compound & space group & method & mean hole mass [mₑ] \\
\hline
Ca$_{2}$PF & Pmmn, no. 59 & r²SCAN, averaged at 300 K & 0.46 \\